First-principles data

## orthorhombic BaNiF4 in No. 36
r2SCAN+U results
percent a-axis strain at 1% volumetric strain: 0.11
percent change in lattice parameter b per 1% change in volume: 0.55
percent c-axis strain at 1% volumetric strain: 0.34

## B19 WIr in No. 51
r²SCAN results
percent a-axis strain at 1% volumetric strain: 0.31
percent change in lattice parameter b per 1% change in volume: 0.34
percent c-axis strain at 1% volumetric strain: 0.36

## rhombohedral CrSiTe3 in No. 148
r2SCAN+rVV10 results
percent a-axis strain at 1% volumetric strain: 0.12
percent c-axis strain at 1% volumetric strain: 0.77

## orthorhombic CrSi2 in No. 70
r²SCAN results
percent a-axis strain at 1% volumetric strain: 0.31
percent change in lattice parameter b per 1% change in volume: 0.40
percent c-axis strain at 1% volumetric strain: 0.29

## orthorhombic SrBiO2Br in No. 63
r²SCAN results
percent a-axis strain at 1% volumetric strain: 0.20
percent change in lattice parameter b per 1% change in volume: 0.67
percent c-axis strain at 1% volumetric strain: 0.13

## monoclinic Zn2TeO5 in No. 15
r²SCAN results
percent a-axis strain at 1% volumetric strain: 0.40
percent change in lattice parameter b per 1% change in volume: 0.41
percent c-axis strain at 1% volumetric strain: 0.29

## tetragonal SrVHO2 in No. 123
r²SCAN results
percent a-axis strain at 1% volumetric strain: 0.25
percent c-axis strain at 1% volumetric strain: 0.50

## hexagonal Hf3Nb2Ga3 in No. 193
r²SCAN results
percent a-axis strain at 1% volumetric strain: 0.32
percent c-axis strain at 1% volumetric strain: 0.36

## rhombohedral Sb2Te2Se in No. 160
r2SCAN+rVV10 results
percent a-axis strain at 1% volumetric strain: 0.17
percent c-axis strain at 1% volumetric strain: 0.66

## monoclinic Zr6C3N2 in No. 12
r²SCAN results
percent a-axis strain at 1% volumetric strain: 0.33
percent change in lattice parameter b per 1% change in volume: 0.33
percent c-axis strain at 1% volumetric strain: 0.34

## orthorhombic Mg2AsN3 in No. 36
r²SCAN results
percent a-axis strain at 1% volumetric strain: 0.25
percent change in lattice parameter b per 1% change in volume: 0.28
percent c-axis strain at 1% volumetric strain: 0.47

## tetragonal Eu4As2O in No. 139
r2SCAN+rVV10 results
percent a-axis strain at 1% volumetric strain: 0.32
percent c-axis strain at 1% volumetric strain: 0.36

## tetragonal K4Ru2OCl10 in No. 139
r2SCAN+rVV10 results
percent a-axis strain at 1% volumetric strain: 0.39
percent c-axis strain at 1% volumetric strain: 0.22

## CuZn2InSe4 in I-42m
r²SCAN results
percent a-axis strain at 1% volumetric strain: 0.34
percent c-axis strain at 1% volumetric strain: 0.32

## ScGe2 in Cmcm
r²SCAN results
percent a-axis strain at 1% volumetric strain: 0.25
percent change in lattice parameter b per 1% change in volume: 0.53
percent c-axis strain at 1% volumetric strain: 0.22

## tetragonal AgMg2GaSe4 in No. 121
r2SCAN+rVV10 results
percent a-axis strain at 1% volumetric strain: 0.28
percent c-axis strain at 1% volumetric strain: 0.44